{"compound": "C10H9ClN4OS", "space_group": "P-1, No. 2", "method": "r2SCAN+rVV10", "EFG tensor eigenvalue Vzz for O [×10²¹ V/m²]": -14.7, "EFG asymmetry (O)": 0.37, "absolute value of eQV_zz/h at the oxygen nucleus [MHz]": 9.11, "highest NQR transition frequency for O [MHz]": 2.67, "EFG tensor eigenvalue Vzz for S [×10²¹ V/m²]": 20.7, "EFG asymmetry (S)": 0.79}
{"compound": "Dy6Ni2Ga", "space_group": "Immm, No. 71", "method": "r2SCAN", "stiffness coefficient c11 [GPa]": 90.8, "stiffness coefficient c12 [GPa]": 39.9, "stiffness coefficient c13 [GPa]": 54.5, "stiffness coefficient c22 [GPa]": 99.1, "stiffness coefficient c23 [GPa]": 39.4, "stiffness coefficient c33 [GPa]": 98.6}
{"compound": "NaMg2IO6", "space_group": "Pnnm, No. 58", "method": "r2SCAN", "rate of change of the band gap with pressure [meV/GPa]": 53.9, "computed band gap volume deformation potential [eV]": -6.29, "computed volume deformation potential of the minimum direct band gap [eV]": -6.29, "bulk modulus [GPa]": 117}
{"compound": "Sr2P4O12·6H2O", "space_group": "P-1, No. 2", "method": "r2SCAN", "bandgap (r2SCAN, SOC not included) [eV]": 6.18}
{"compound": "Tl2MnBr3Cl", "space_group": "Immm", "method": "r2SCAN+U+rVV10 shifted to the HSE06 gap", "RI at 589 nm (along a)": 2.13, "refractive index along the b axis at 589 nm": 2.13, "refractive index along the c axis at 589 nm": 2.19}
{"compound": "C14H15NO3S", "space_group": "P21, No. 4", "method": "r2SCAN+rVV10", "stiffness coefficient c44 [GPa]": 7.3, "stiffness coefficient c55 [GPa]": 5.9, "stiffness coefficient c66 [GPa]": 4.5, "stiffness coefficient c15 [GPa]": 1.6, "stiffness coefficient c25 [GPa]": 0.2, "stiffness coefficient c35 [GPa]": -1.6}
{"compound": "Al8BC5", "space_group": "R-3m, No. 166", "method": "r2SCAN", "small-sphere absorption in water over the 400–700 nm range [μm²/μm³]": 2.3, "small-sphere absorption in water over the 700–1350 nm range [μm²/μm³]": 17}
{"compound": "CaLaOsO6", "space_group": "P312, No. 149", "method": "r2SCAN", "formation energy from the elements [eV/atom]": -2.31}